First-principles data

BaGa₂O₃S (space group Imm2, #44) was studied in r²SCAN, where its maximum electromechanical coupling coefficient k_t² equals 0.7 %, its d33,max equals 3.3 pC/N, its maximum longitudinal piezoelectric stress coefficient equals 0.25 C m⁻², its largest transverse piezoelectric stress coefficient e31,f of a film clamped in plane equals 0.41 C m⁻², its g33,max equals 45.6 mV m/N and its maximum energy harvesting figure of merit e31,f²/ε equals 2.3 GPa.

Within r²SCAN, Ca3Ga3TaSi2O14 (space group P321) is found to have a maximum electromechanical coupling coefficient k_t² of 0.1 %, a d33,max of 2.7 pC/N, a maximum longitudinal piezoelectric stress coefficient of 0.21 C m⁻², a largest transverse piezoelectric stress coefficient e31,f of a film clamped in plane of 1.41 C m⁻², a g33,max of 12.1 mV m/N and a maximum energy harvesting figure of merit e31,f²/ε of 10.9 GPa.

Within r2SCAN+rVV10, alpha-GaN is found to have a maximum electromechanical coupling coefficient k_t² of 1.7 %, a d33,max of 2.7 pC/N, a maximum longitudinal piezoelectric stress coefficient of 0.81 C m⁻², a g33,max of 28.1 mV m/N, a hydrostatic charge constant (dh) of 0.1 pC/N and a largest shear component of the piezoelectric tensor dij of 3.9 pC/N.

Within r2SCAN+rVV10, Li2SiO3 (space group Cmc21) is found to have a maximum electromechanical coupling coefficient k_t² of 13.2 %, a d33,max of 10.4 pC/N, a maximum longitudinal piezoelectric stress coefficient of 1.25 C m⁻², a largest transverse piezoelectric stress coefficient e31,f of a film clamped in plane of 0.74 C m⁻², a g33,max of 131.2 mV m/N and a maximum energy harvesting figure of merit e31,f²/ε of 7.5 GPa.